Calculated properties

Calculations on the (100) face of Al2CuNiLa (P4/nmm, No. 129) (thickness t = 4.2 Å) with optB86b-vdW (remark: doubtful) yield a density of states N(E) averaged over approximately EF ± 0.2 eV of 0.854 states/eV per atom.

With HSE06, we obtain for molybdenum on the chromium site (Mo_Cr) in Pt5Cr (Amm2, No. 38) (sublattice concentration 1/6) a density of states N(E) averaged over approximately EF ± 0.4 eV of 0.770 states/eV per atom, a degree of spin polarisation around EF of 6.15 %, a M_tot per cell of 2.899 Bohr magnetons and a maximum atom-resolved spin moment of 3.370 Bohr magnetons.

Calculations on Pt5Se3S (P1, No. 1) with HSE06 yield a theoretical band gap of 0.00 eV.

Calculations on Ga3AlNi2Y2 (Cm, No. 8) with r²SCAN yield a density of states N(E) averaged over approximately EF ± 0.4 eV of 0.392 states/eV per atom, a polycrystalline shear modulus in the Voigt-Reuss-Hill approximation of 57.70 GPa, a modulus of elasticity (Hill average) of 145.0 GPa, a ΔE_mix vs. Cmcm YNiGa2 and Cmcm YNiAl2 of -1.111 meV atom⁻¹, a ν (Hill average) of 0.256 and a longitudinal sound speed in the polycrystalline material of 5.253 km s⁻¹.

Calculations on the (10-10) face of Cu6Y2Ca (P6/mmm, No. 191) (thickness t = 6.3 Å) with AM05 (remark: doubtful: it includes the strain energy of another functional's geometry) yield an E_surf of 1.67 J/m^2.

With r²SCAN, we obtain for bismuth on the tellurium site (Bi_Te) in HgAg2GeS3Te (Cm, No. 8) (sublattice concentration 1/4) a unit-cell edge length a of 8.404 Å, a unit-cell parameter b of 7.995 Å, a lattice parameter c of 7.198 Å, an average nearest-neighbor distance at the 4-coordinate dopant site of 2.836 Å and a volume change per atom of -0.079 %.

Calculations on InZnCo4Mn2 (P4/mmm, No. 123) with MACE-MPA-0 (machine-learned potential) yield a ΔE_mix vs. Fm-3m MnCo2Zn and Fm-3m MnCo2In of 14.77 meV atom⁻¹.

Calculations on the (010) face of SnPb2SSe2 (Imm2, No. 44) (thickness t = 12.0 Å) with vdW-DF (remark: doubtful: it includes the strain energy of another functional's geometry) yield an E_surf of 0.30 J/m^2.